DFT results

rhombohedral sodium lanthanum chloride Na₃LaCl₆ [R3̄] by WC → computed bandgap 4.65 eV
Y7ScO12 [Pm] by LAK (remark: doubtful) → harmonic average of the effective mass of holes over crystal directions 1.538 m_0
CdGaBiTe [Cm] by PBEsol → bulk modulus B 41 GPa
orthorhombic V-Cu-Al compound VCu₅Al₂ [Pmmm], neutral Al vacancy (Vac_Al) (site 2 of 2), 32-atom cell by HSE06 → near-Fermi-level density of states (DOS, window half-width ≈ 0.4 eV) 0.221 states/eV per atom, total spin moment per cell 0.001 Bohr magnetons, maximum spin magnetic moment on a single atom 2.393 Bohr magnetons
La2PdAgGe2 [P-6m2] by TASK → near-Fermi-level density of states (DOS, window half-width ≈ 0.4 eV) 0.508 states/eV per atom
V-W-Ru compound V₄WRu, (110)-oriented slab, about 8 Å thick by LDA → near-Fermi-level density of states (DOS, window half-width ≈ 0.2 eV) 1.035 states/eV per atom
orthorhombic molybdenum platinum silicide MoPt₂Si₃ [Pmc2₁], neutral Pt antisite on the Si site (Pt_Si) (next to 4 Mo and 2 Pt), 24-atom cell, from the pure elements by r2SCAN → energy of formation 2.55 eV
ZrTiFe4Zn40 [F-43m] by WC → near-Fermi-level density of states (DOS, window half-width ≈ 0.4 eV) 0.315 states/eV per atom
monoclinic CsClF₂ [C2/m] by HSE06 → volume per atom 30.3 Å³/atom
tetragonal Ti-Ta-W-Al compound TiTaWAl [P4mm], (110) surface, 9.2 Å film by optB88-vdW → work function Φ 4.99 eV
iron gallium sulfide Fe₂Ga₂S₅, Cr replacing Fe (Cr_Fe) in a sheet, 1 in 8 by PBEsol (remark: not the ground state) → total spin moment per cell 0.040 Bohr magnetons, maximum spin magnetic moment on a single atom 1.875 Bohr magnetons
Hf-Zr-In compound Hf₂ZrIn₃, (010)-oriented slab, about 13 Å thick ({110} on the underlying tetragonal axes), with Cd for the outermost In by PBEsol → work function Φ 3.97 eV